Calculated properties

According to transition-state theory on r2SCAN+rVV10, tetrakis(dimethylamido)hafnium adsorbed on a full inhibitor layer of aniline (bound by aniline → C6H6N* + ½ H2; 4.0 per nm²), less one molecule per cell, on Ru(0001)-(2×2)-O (0.25 ML, hcp sites) (10 Pa gas pressure, 1.76 nm² cell) (remark: not checked against measurements; with estimated vibrations) has a log10 of the equilibrium fractional coverage by the intact molecule, ignoring reactions (250 °C) of -4.7.